Relaxed structures from a DFT study of these cases:
- bulk wurtzite Al0.67Sc0.33N; ordered alloy with zigzag chains of the rarer cation, stress-free
- bulk rock-salt TaN; stress-free
- a shorted capacitor of wurtzite Al0.67Sc0.33N (0001) between Ta-ended TaN(111) electrodes; 8 cation planes thick, ordered alloy with zigzag chains of the rarer cation, rock-salt TaN strained to fit the film, abrupt single-domain model

They can include metastable forms, forms that only their symmetry keeps from distorting, and reference structures, such as a clean host or a free molecule. Many lattices were held, and may come from another functional. Learned potentials proposed many of the starting structures, and made any amorphous part.

A periodic stack of film and electrode (32 Al, 66 N, 16 Sc and 24 Ta atoms), relaxed in r2SCAN+rVV10 with its third lattice vector free:
138
Lattice="5.6364 0 0 0 9.8101 0 1.1963 -1.5926 29.108" pbc="T T T"
Al 2.885 1.702 0.03
Al 0.062 3.291 0.011
N 0.258 6.68 1.767
N 2.999 7.926 1.775
N 2.966 1.75 1.9
N 0.166 3.123 1.886
N 5.588 0.004 2.083
N 2.75 4.872 2.164
Sc 2.039 -0.069 2.289
Sc 4.858 4.926 2.293
Al 4.796 8.104 2.338
Al 4.76 1.674 2.451
Al 1.933 3.189 2.489
Al 1.962 6.562 2.478
N 4.687 7.981 4.247
N 4.686 1.763 4.332
N 1.869 6.678 4.337
N 1.864 3.084 4.359
N 2.118 -0.04 4.496
N 4.938 4.889 4.518
Sc 5.656 -0.037 4.729
Sc 2.842 4.877 4.756
Al 2.911 1.641 4.898
Al 5.723 3.203 4.91
Al 5.728 6.57 4.897
Al 2.932 8.103 4.893
N 2.982 1.746 6.784
N 5.798 3.102 6.796
N 5.811 6.678 6.777
N 3.004 8 6.775
N 5.572 -0.025 6.959
N 2.755 4.879 6.982
Sc 2.021 -0.032 7.235
Sc 4.844 4.891 7.236
Al 1.952 6.562 7.348
Al 4.761 1.65 7.351
Al 1.947 3.196 7.351
Al 4.773 8.111 7.361
N 4.686 1.756 9.242
N 1.874 3.095 9.242
N 1.869 6.667 9.239
N 4.693 8.004 9.246
N 2.105 -0.024 9.437
N 4.925 4.887 9.438
Sc 5.655 -0.022 9.703
Sc 2.835 4.882 9.69
Al 2.911 1.653 9.819
Al 5.729 3.202 9.8
Al 5.732 6.562 9.825
Al 2.912 8.107 9.809
N 2.986 1.752 11.718
N 5.803 3.103 11.682
N 5.806 6.66 11.722
N 2.987 8.007 11.689
N 5.576 -0.027 11.899
N 2.758 4.881 11.901
Sc 2.022 -0.036 12.179
Sc 4.842 4.869 12.177
Al 4.779 1.66 12.267
Al 1.936 3.206 12.265
Al 1.961 6.566 12.274
Al 4.755 8.111 12.273
N 4.714 1.769 14.147
N 1.849 3.104 14.147
N 1.892 6.679 14.156
N 4.666 8.01 14.156
N 2.105 -0.033 14.408
N 4.93 4.872 14.418
Sc 2.809 4.88 14.649
Sc 5.629 -0.025 14.658
Al 2.926 1.678 14.668
Al 5.743 6.587 14.684
Al 5.741 3.182 14.791
Al 2.919 8.096 14.794
N 3.038 1.821 16.505
N 5.849 6.733 16.53
N 5.844 3.088 16.743
N 5.567 -0.01 16.838
N 2.751 4.908 16.826
N 3.017 8.014 16.751
Sc 4.87 4.951 16.923
Sc 2.047 0.061 16.955
Al 4.72 1.641 17.239
Al 2.037 3.184 17.225
Al 1.907 6.567 17.235
Al 4.84 8.097 17.24
Ta 5.714 3.292 19.242
Ta 2.939 4.895 19.205
Ta 5.723 -0.036 19.267
Ta 2.913 8.18 19.314
Ta 5.718 6.555 19.546
Ta 2.865 1.559 19.574
N 0.904 1.603 20.481
N 3.912 3.358 20.508
N 1.189 4.699 20.484
N 3.631 6.564 20.53
N 3.933 -0.158 20.621
N 1.14 8.36 20.646
Ta 4.78 1.633 21.627
Ta 4.819 4.974 21.632
Ta 1.787 6.475 21.665
Ta 2.062 3.125 21.769
Ta 4.869 8.021 21.751
Ta 2.09 0.192 21.861
N 5.687 3.326 22.814
N 2.925 4.823 22.828
N 5.779 0.074 23.029
N 3.251 1.528 23.113
N 3.019 8.29 23.083
N 6.057 7.055 23.222
Ta 6.603 5.076 23.924
Ta 4.019 6.43 23.937
Ta 1.221 1.874 23.995
Ta 3.909 3.276 24.191
Ta 4.16 -0.052 24.635
Ta 1.301 8.394 24.61
N 2.133 6.44 25.235
N 2.158 0.507 25.322
N 2.007 3.48 25.252
N 4.92 4.895 25.305
N 4.819 7.792 25.341
N 4.997 1.885 25.367
Ta 6.092 0.478 26.591
Ta 3.046 1.971 26.56
Ta 3.106 4.954 26.637
Ta 6.004 6.428 26.606
Ta 5.973 3.45 26.707
Ta 3.243 7.793 26.68
N 1.256 -1.461 26.76
N 5.817 0.286 28.592
N 3.054 1.542 28.565
N 5.928 6.505 28.66
N 3.366 8.221 28.741
Sc 1.218 -1.507 28.916
N 6.009 3.331 28.866
Al 1.336 4.989 28.959
Al 4.105 6.458 28.983
Sc 3.961 3.37 29.078
